## cubic FeCo(110)/fcc gold(100) interface, fit 3
r2SCAN+rVV10 results
work of separation: 3.28 J/m²
shortest distance across: 2.54 Å
contact potential: -0.190 eV